DFT results

Fr2Na3Cl5 (space group C2/m)
functional: DFT-PBEsol
bulk modulus: 19 GPa

Lu2PtAl3 (space group R-3m)
functional: DFT-PBEsol
bulk modulus: 112 GPa

tetragonal WPd2In (space group #123)
functional: PET-MAD-S 1.6 (machine-learned potential)
bulk modulus: 167 GPa

monoclinic BiScS3 (space group #11)
functional: DFT-PBEsol
bulk modulus: 34 GPa

cubic AgBa2ReO6 (space group #225)
functional: DFT-PBEsol
bulk modulus: 107 GPa

trigonal CoNi3Cu8 (space group #164)
functional: PET-OMat-S (machine-learned potential)
bulk modulus: 161 GPa

orthorhombic HfZr4 (space group #71)
functional: MACE-MPA-0 (machine-learned potential)
bulk modulus: 107 GPa

hexagonal FeIn2Si (space group #194)
functional: DFT-PBEsol
bulk modulus: 71 GPa

monoclinic Lu2Ga2SiGe3O14 (space group #12)
functional: DFT-PBEsol
bulk modulus: 222 GPa

orthorhombic Mn3FeRu2Ni3Ga3 (space group #44)
functional: PET-OMat-S (machine-learned potential)
bulk modulus: 183 GPa

HgSnSe (space group P3m1)
functional: HISS
bulk modulus: 22 GPa

CdHgSeTe (space group R3m)
functional: DFT-PBEsol
bulk modulus: 46 GPa

rhombohedral V2MoP3 (space group #155)
functional: PET-OMAD-S (machine-learned potential)
bulk modulus: 192 GPa

tetragonal TiRuAl2 (space group #123)
functional: PET-OMAD-S (machine-learned potential)
bulk modulus: 132 GPa

Pd4Ga (space group Cmmm)
functional: DFT-HSE06
bulk modulus: 146 GPa

orthorhombic Hf2Pd3PtAu2 (space group #21)
functional: DFT-PBEsol
bulk modulus: 205 GPa

rhombohedral Y2Rh3Cu (space group #166)
functional: MACE-MPA-0 (machine-learned potential)
bulk modulus: 124 GPa

hexagonal Ti6AuAs2 (space group #189)
functional: PET-OMat-S (machine-learned potential)
bulk modulus: 133 GPa

tetragonal YTi2Ge2 (space group #139)
functional: DFT-PBEsol
bulk modulus: 105 GPa

orthorhombic Yb2Ag3RuSi4 (space group #21)
functional: DFT-PBEsol
bulk modulus: 111 GPa

orthorhombic CaIrAu (space group #74)
functional: PET-OMAD-S (machine-learned potential)
bulk modulus: 136 GPa

Pd2AgZn (space group P4/mmm)
functional: MACE-MPA-0 (machine-learned potential)
bulk modulus: 120 GPa

orthorhombic La6Cd3In (space group #25)
functional: DFT-r2SCAN
bulk modulus: 41 GPa

monoclinic CsRbIn2Br6 (space group #8)
functional: DFT-PBEsol
bulk modulus: 6 GPa